crystal	symmetry	case	functional	remark	hole conductivity effective mass (directional harmonic mean) [m₀]
ordered Ge₀.₅Si₀.₅O₂	C2, No. 5	(001)-plane biaxial strain: +1.5%	GGA-PBEsol	doubtful	3.151